First-principles data

hybrid DFT (HSE06) gives the (1 1 0) surface of Ra2TlTaO6 (#225) (t_film = 6.0 Å) a specific surface energy of 1.03 J m⁻².
MS-PBEl predicts that the (1 0 0) surface of lanthanum oxybromide (LaOBr) (#129) (t_film = 12.3 Å) (remark: doubtful: it includes the strain energy of another functional's geometry) has a specific surface energy of 0.55 J m⁻².
SevenNet-0 (machine-learned potential) gives the (1 0 0) surface of Co5Cu2 (#71) (t_film = 4.9 Å) a specific surface energy of 2.28 J m⁻².
r2SCAN+rVV10 gives the (11-20) surface of CoNiCu6 (P3m1) (6.2 Å film) (remark: doubtful: it includes the strain energy of another functional's geometry) a specific surface energy of 2.27 J m⁻².
BEEF-vdW predicts that the (11-20) surface of BaGa5 (#191) (t_film = 9.1 Å) (remark: doubtful: it includes the strain energy of another functional's geometry) has a specific surface energy of 0.51 J m⁻².
WC predicts that the (111) surface of Ti3Ga (Pm-3m) (9.2 Å film) (remark: doubtful: it includes the strain energy of another functional's geometry) has a specific surface energy of 2.12 J m⁻².
PET-MAD-S 1.6 (machine-learned potential) predicts that the (0 0 1) surface of Tl2HgBr4 (#12) (t_film = 22.2 Å) has a specific surface energy of 0.08 J m⁻².
DFT (r2SCAN) gives the (1 1 0) surface of NbMo2Pt (#40) (t_film = 10.2 Å) a specific surface energy of 2.69 J m⁻².
optPBE-vdW predicts that the (001) surface of CaNiGa2 (Cmcm) (13.8 Å film) (remark: doubtful: it includes the strain energy of another functional's geometry) has a specific surface energy of 1.16 J m⁻².
TM predicts that the (1 0 1) surface of In2AlTe4 (#121) (t_film = 17.0 Å) (remark: doubtful: it includes the strain energy of another functional's geometry) has a specific surface energy of 0.32 J m⁻².
MACE-MPA-0 (machine-learned potential) gives the (0 1 0) surface of CsRbO2Cl (#8) (t_film = 4.9 Å) a specific surface energy of 0.21 J m⁻².
MACE-MPA-0 (machine-learned potential) gives the (110) surface of V4MoPt5 (P4/mmm) (7.6 Å film) a specific surface energy of 2.38 J m⁻².